Calculated properties

Na2CdPbS2Se2 (Fmm2) / r2SCAN / density 4.130 g/cm³ / mean distance to the nearest neighbour 2.607 Å / lattice constant a 8.259 Å / lattice constant b 8.475 Å / lattice constant c 13.50 Å / mean distance from the Na site to its 4 nearest neighbours 2.787 Å
Zr2WIn (P4/mmm) / PBEsol / density 10.04 g/cm³ / mean distance to the nearest neighbour 2.916 Å / lattice constant a 3.444 Å / lattice constant c 6.708 Å / mean distance from the Zr site to its 9 nearest neighbours 2.969 Å
TiV2CN2 (P-3m1) / r2SCAN / density 5.829 g/cm³ / mean distance to the nearest neighbour 2.068 Å / lattice constant a 2.946 Å / lattice constant c 7.192 Å / mean distance from the V site to its 6 nearest neighbours 2.078 Å
ordered Zr0.5Hf0.5Ga3 (P4/mmm) / r2SCAN / density 8.423 g/cm³ / mean distance to the nearest neighbour 2.860 Å / lattice constant a 4.045 Å / lattice constant c 8.290 Å / mean distance from the Zr site to its 12 nearest neighbours 2.892 Å